{"formula": "free-standing (112) slab of tetragonal (P42/nmc) Hf0.5Zr0.5O2 with 8 cation layers", "case": "indexed using lattice parameters 3.6, 3.6 and 5.2 Å, alternating planes of hafnium and zirconium, uptake of 1 H2O per 37 Å² cell on each face", "xc": "r2SCAN+rVV10", "remark": "not checked against measurements", "energy of the parent bulk crystal relative to the bulk monoclinic (P21/c) phase [meV per cation]": 94.9}
{"formula": "a free-standing (011) film of 3 cation layers cut from polar orthorhombic (Pca21) HfO2", "case": "polar axis c, bare, faces named by its polarization as cut", "xc": "PBEsol on r2SCAN+rVV10 geometries", "remark": "not checked against measurements", "energy of the parent bulk crystal relative to the bulk monoclinic (P21/c) phase [meV per cation]": 60.0}
{"formula": "vacuum-separated ZrO2 (011) slab containing 8 cation planes and constructed from the non-centrosymmetric orthorhombic structure (space group Pca2_1)", "case": "P ∥ c, 3 HF(ads) per face, 38 Å² cell", "xc": "LDA on r2SCAN+rVV10 geometries", "remark": "not checked against measurements", "energy of the parent bulk crystal relative to the bulk monoclinic (P21/c) phase [meV per cation]": 40.1}